Crystal  Space group  System  Theory  Remark  Result
β-gallium oxide  -  K_Ga, charge -2, on the Ga site with 6 O at 1.94 to 2.07 Å, atom: Ga with 4 O at 1.76 to 1.87 Å, 3.4 Å from the defect  PBEsol ΔSCF on r2SCAN geometries  such values missed their lab check, which had only other elements  core-level Ga 2p binding-energy shift (relative to the same site in the perfect crystal) -0.88 eV; core-level Ga 2p binding-energy shift (relative to the mean over Ga's sites in the perfect crystal) -0.81 eV
amorphous Ga-Zn mixed oxide with a molar Ga-to-Zn ratio of 5:1  -  Ga atom (neighbours O at 1.92, 1.96 and 1.99 Å; H at 1.61 and 1.87 Å; nearest metal Ga at 3.02 Å; 1.61 Å from the defect) at an O vacancy holding two H (charge 0; as two H on metals; the missing O was bonded to 2 Ga and 1 Zn; nearest metals Ga at 1.7 Å, Ga at 1.9 Å, Zn at 2.0 Å, Ga at 3.0 Å and Ga at 3.2 Å)  r2SCAN ΔSCF  not checked against measurements; a learned potential made the glass  core-level Ga 2p binding-energy shift (relative to its element's mean in the defect-free film) 0.10 eV
amorphous In-Ga-Zn oxide (In:Ga:Zn = 2:3:1)  -  Ga atom (neighbours O at 1.82, 1.82, 1.84 and 1.93 Å; nearest metal Ga at 3.27 Å; 2.44 Å from the defect) at interstitial H (charge +1; as a hydroxyl; nearest metals Ga at 2.4 Å, Ga at 2.7 Å, Ga at 2.7 Å, Ga at 3.4 Å and In at 3.5 Å)  r2SCAN ΔSCF  not checked against measurements; a learned potential made the glass; without the cell's charged background, about 0.2 eV higher per unit of positive charge  core-level Ga 2p binding-energy shift (relative to its element's mean in the defect-free film) 0.22 eV
bixbyite indium oxide  No. 206  Ga_In-Zn_In complex, charge -1, on the In site with 6 O at 2.18 Å and the In site with 6 O at 2.13 to 2.23 Å, atom: Ga with 6 O at 1.99 to 2.10 Å, part of the defect  HSE06 ΔSCF on r2SCAN geometries  such values missed their lab check, which had only other elements  core-level Ga 2p binding-energy shift (relative to Ga on In's site at charge 0) -0.50 eV
amorphous InGaZnO4  -  Ga atom (neighbours O at 1.88, 1.88, 1.92 and 2.03 Å; H at 1.69 Å; nearest metal Ga at 3.01 Å; 1.69 Å from the defect) at an O vacancy holding one H (charge -1; as H on metal; the missing O was bonded to 1 In, 1 Ga and 1 Zn; nearest metals Ga at 1.7 Å, Zn at 1.7 Å, In at 2.4 Å, Ga at 2.6 Å and In at 2.9 Å)  LAK ΔSCF on r2SCAN geometries  not checked against measurements; a learned potential made the glass; it may ionize in a larger cell; metals trap two of the electrons, and in HSE06 such forms are almost never as stable as charge +1; without the cell's charged background, about 0.2 eV higher per unit of positive charge  core-level Ga 2p binding-energy shift (relative to its element's mean in the defect-free film) -0.37 eV
amorphous Ga-Zn oxide (Ga:Zn = 1:2)  -  nearest metal to an H on metal at an O vacancy holding one H (charge -1; with two electrons trapped on metals)  HSE06 ΔSCF on r2SCAN geometries  not checked against measurements; a learned potential made the glass; without the cell's charged background, about 0.2 eV higher per unit of positive charge; some sites may ionize in a larger cell; some sites include a lasting rearrangement of the glass; most sites are probably less stable than at charge +1  core-level Ga 2p binding-energy shift (relative to its element's mean in the defect-free film, mean over 10 sites where that is Ga) -0.11 eV; core-level Ga 2p binding-energy shift (relative to its element's mean in the defect-free film, lowest of 10 sites where that is Ga) -0.67 eV; core-level Ga 2p binding-energy shift (relative to its element's mean in the defect-free film, highest of 10 sites where that is Ga) 0.74 eV; core-level Zn 2p binding-energy shift (relative to its element's mean in the defect-free film, mean over 13 sites where that is Zn) -0.08 eV; core-level Zn 2p binding-energy shift (relative to its element's mean in the defect-free film, lowest of 13 sites where that is Zn) -0.31 eV; core-level Zn 2p binding-energy shift (relative to its element's mean in the defect-free film, highest of 13 sites where that is Zn) 0.27 eV
amorphous In-Ga oxide (In:Ga = 1:1)  -  Ga atom (with a share of the trapped electrons; neighbours O at 1.84, 1.94, 2.06 and 2.21 Å; nearest metal In at 2.69 Å; 1.7 Å from the defect) at an O vacancy holding one H (charge -1; as H on metal; the missing O was bonded to 3 In and 1 Ga; nearest metals Ga at 1.7 Å, In at 2.0 Å, In at 2.4 Å, In at 2.7 Å and In at 2.9 Å)  HSE06 ΔSCF on r2SCAN geometries  not checked against measurements; a learned potential made the glass; the structure isn't a minimum in HSE06; it may ionize in a larger cell; metals trap two of the electrons, and in HSE06 such forms are almost never as stable as charge +1; without the cell's charged background, about 0.2 eV higher per unit of positive charge  core-level Ga 2p binding-energy shift (relative to its element's mean in the defect-free film) -1.09 eV
amorphous In-Ga mixed oxide with a molar In-to-Ga ratio of 1:5  -  Ga atom (neighbours O at 1.80, 1.83, 1.86 and 2.05 Å; nearest metal In at 3.02 Å; 2.29 Å from the defect) at an O vacancy (charge +2; the missing O was bonded to 1 In and 2 Ga; nearest metals Ga at 1.7 Å, Ga at 2.3 Å, In at 2.5 Å, Ga at 3.0 Å and Ga at 3.2 Å)  LAK ΔSCF on r2SCAN geometries  not checked against measurements; a learned potential made the glass; without the cell's charged background, about 0.2 eV higher per unit of positive charge  core-level Ga 2p binding-energy shift (relative to its element's mean in the defect-free film) 0.09 eV